First-principles data

r²SCAN gives ordered Hf0.5Zr0.5Ru (space group P4/mmm) an average Bader charge of Hf of 1.55 e, an average Bader charge of Zr of 1.58 e and an average Bader charge of Ru of -1.57 e.
r2SCAN+rVV10 predicts that Sr2CuAs2 (strontium copper arsenide) (space group C2/m) has a compression modulus of 56 GPa.
r²SCAN gives Pt5CuZn6 (space group Cmmm) a product of resistivity and electron mean free path along the least favourable axis of 15.5 ×10⁻¹⁶ Ω m².
r²SCAN predicts that the Nb-Cu-Ga compound NbCuGa2 (space group P4/mmm) has a niobium 4d density of states at the Fermi energy per eV per niobium atom of 0.51, a copper 3d density of states at the Fermi energy per eV per copper atom of 0.066, a gallium 4s density of states at the Fermi energy per eV per gallium atom of 0.014 and a gallium 4p density of states at the Fermi energy per eV per gallium atom of 0.085.
r2SCAN+rVV10 predicts that TlGeI2Br (space group I4cm) has an average Bader charge of Tl of 0.70 e, an average Bader charge of Ge of 0.83 e, an average Bader charge of I of -0.47 e and an average Bader charge of Br of -0.59 e.
HSE06 predicts that Pb2SnO4 (lead tin oxide) (space group P42/mbc) has a calculated bandgap of 3.23 eV.
r2SCAN+rVV10 gives SbN2Te2 (space group C2/m) an interband contribution to ε2 at 0.5 eV of 3.7, an interband contribution to ε2 at 0.75 eV of 2.9, an interband contribution to ε2 at 1 eV of 2.2, an interband contribution to ε2 at 1.25 eV of 4.5, an interband contribution to ε2 at 1.5 eV of 3.4 and an interband contribution to ε2 at 2 eV of 2.2.
r²SCAN predicts that the Sc-Cu-Zn compound Sc2Cu4Zn5 (space group Fmmm) has a modulus of the copper nuclear quadrupole coupling e²Qq/h of 8.88 MHz and a highest pure quadrupole resonance frequency of copper of 4.44 MHz.